- bixbyite Y2O3, pair made of N on the O site and Ge on the Y site, charge +1, spin 1/2, on the Y site with 6 O at a mean 2.28 Å, about C1 symmetry, nucleus: Y with 5 O at 2.18 to 2.34 Å and 1 N at 2.61 Å, 2.61 Å from the atom with the most spin: DFT-HSE06 (remark: the isotropic part lacks core polarization) principal ⁸⁹Y hyperfine value (smallest in size) -0.81 MHz, principal ⁸⁹Y hyperfine value (middle in size) -0.85 MHz, principal ⁸⁹Y hyperfine value (largest in size) -8.33 MHz